## the aqueous conversion of [RuO(O2)(OH)2(H2O)] (trigonal bipyramidal, triplet, ligand bound by 1 O) to [RuO(HO2)(OH)3] (trigonal bipyramidal, singlet, ligand bound by 1 O, protonated at O), balanced by liquid water; ligand, in any protonation state: peroxide
LC-ωPBE-D3(BJ)/SMD//B3LYP-D4 with no outer waters results
remark: not checked against measurements; a ligand is largely a radical, so the oxidation state is only formal
standard free energy change ΔG° at 25 °C: 30.7 kJ mol⁻¹

## aqueous conversion of [Ti(HPO4)(OH)3(H2O)2]⁻ (distorted octahedral, singlet, ligand bound by 1 phosphoryl O, protonated at phosphoryl O) to [Ti(HPO4)(OH)3]⁻ (trigonal bipyramidal, singlet, ligand bound by 2 phosphoryl O, protonated at phosphoryl O), balanced by liquid water; ligand, in any protonation state: phosphate
PBE0-D3(BJ)/SMD//B3LYP-D4 with no outer waters results
remark: not checked against measurements
standard free energy change ΔG° at 25 °C: -15.2 kJ mol⁻¹

## the aqueous conversion of [Ce(NO3)(OH)(H2O)6]⁺ (distorted tricapped trigonal prismatic, doublet, ligand bound by 2 O) to [Ce(NO3)(OH)(H2O)4]⁺ (pentagonal bipyramidal, doublet, ligand bound by 2 O), balanced by liquid water; ligand, in any protonation state: nitrate
ωB97M-V/SMD//B3LYP-D4 with no outer waters results
remark: not checked against measurements
standard free energy change ΔG° at 25 °C: 10.5 kJ mol⁻¹

## aqueous conversion of [MoCl(OH)5]²⁻ (octahedral, triplet) to [MoOCl(OH)3]²⁻ (trigonal bipyramidal, singlet), balanced with H2O(l)
PBE0-D3(BJ)/SMD//B3LYP-D4 with no outer waters results
remark: not checked against measurements
standard free energy change ΔG° at 25 °C: 17.4 kJ mol⁻¹